DFT results

When Sn on In's site next to a vacancy of In in InGaZnO4 (P2/m) (an ordered alloy) is calculated with PBE0, the binding energy (positive if they attract) (Sn_In(+1) + v_In(-2) → Sn_In–v_In(-1)) is 1.00 eV and the binding energy (positive if they attract) (Sn_In(+1) + v_In(-3) → Sn_In–v_In(-2)) is 1.22 eV.

We ran r²SCAN on a (1 1 0)-oriented surface of Th3P4-type Nd3S4 (top layer Nd, then S) and found that its work function is 2.39 eV.

When vacancy-mediated Co self-diffusion in Co7W (P-6m2, #187) (path: the easiest) is calculated with r2SCAN on a learned potential's paths, the migration barrier is 0.85 eV.

When a (1 1 0)-oriented surface of CuRb2Br2Cl2 (Cmce, #64) (top layer a half layer of Cl, then a half layer of Br, a half layer of Rb, a half layer of Cu, a half layer of Rb, a half layer of Br, a half layer of Cl and Cl) is calculated with r2SCAN+rVV10, the outer atoms move out from slab middle (Cl) is -0.07 Å.